Measurements on Bi2TeSe2 (R-3m) find a formation enthalpy of -128 kJ/mol. HSE06+D3 gives skippenite (Bi₂TeSe₂) a formation energy of -0.3 eV/atom.
r²SCAN gives tetragonal AuCuHf in I4mm, #107 a formation energy of -0.4 eV/atom.
r²SCAN gives rhombohedral CuCo₈Hf₃ in R3m, #160 a formation energy of -0.2 eV/atom.
As measured, TiBaO3 (P4mm) has a formation enthalpy of -1653 kJ/mol (298 K). r²SCAN gives cubic TiBaO₃ a formation energy of -3.4 eV/atom.